DFT results

compound	system	functional	remark	result
4H-SiC (P63mc) with In on 2.08% of the C sites (1.0×10²¹ cm⁻³)	periodic array of neutral dopants, site beside 4 Si (hexagonal), at the undoped r2SCAN lattice, site symmetry 3m, no spin-orbit coupling	HSE06 on r2SCAN geometries	not checked against measurements; another form is close in energy, and other methods may prefer it	hole–dopant scattering potential (rms matrix element × cell volume) for states 0.68 Å⁻¹ apart and 0.26 eV from the band edge 45 eV Å³
F-43m InAs with [Mg_In] = 1.1×10²¹ cm⁻³ (6.25% of In sites)	ordered neutral dopants, r2SCAN+rVV10 lattice parameters of the pristine host, spin-orbit coupling neglected	TASK on r2SCAN geometries	not checked against measurements	hole–dopant scattering potential (rms matrix element × cell volume) for states 0.73 Å⁻¹ apart and 0.26 eV from the band edge 19 eV Å³
GaN (space group P63mc) doped with 2.7×10²¹ cm⁻³ Zn (6.25% of the Ga sublattice)	periodically doped with neutral impurities, r2SCAN cell parameters from before doping, excluding SOC	DFT-r2SCAN	not checked against measurements	hole–dopant scattering potential (rms matrix element × cell volume) for states 0.61 Å⁻¹ apart and 0.17 eV from the band edge 38 eV Å³
Al-doped Ge (Fd-3m, 2.0×10²⁰ cm⁻³, 0.463 at.% substitutional Al)	periodic neutral impurities, r2SCAN lattice of the undoped host, spin-orbit coupling neglected, conduction band minimum taken at the L point	DFT-r2SCAN	not checked against measurements	hole–dopant scattering potential (rms matrix element × cell volume) for states 0.37 Å⁻¹ apart and 0.16 eV from the band edge 61 eV Å³